First-principles data

PBEsol run on FeCo2Pt in I-4m2, #119 finished: E_f = -0.07 eV atom⁻¹
PBEsol run on Sc2ZrPd3 in P4/mmm, #123 finished: E_f = -0.80 eV atom⁻¹
PBEsol run on Y4PtZn2Al in R-3m, #166 finished: E_f = -0.60 eV atom⁻¹
PET-MAD-S 1.6 (machine-learned potential) run on ordered Cd0.25Hg0.75Te in Pmn21, #31 finished: E_f = -0.30 eV atom⁻¹
PBEsol run on Fr3K2AgP2 in R-3m finished: E_f = -0.20 eV atom⁻¹
BEEF-vdW run on 6H-BaFeO3 (remark: doubtful: it includes the strain energy of another functional's geometry) finished: E_f = -2.02 eV atom⁻¹
r²SCAN run on ordered Hf1.5Ti2.5Zn in Amm2, #38 finished: E_f = -0.06 eV atom⁻¹
PBEsol run on Pd2Ni5 in R-3m, #166 finished: E_f = 0.08 eV atom⁻¹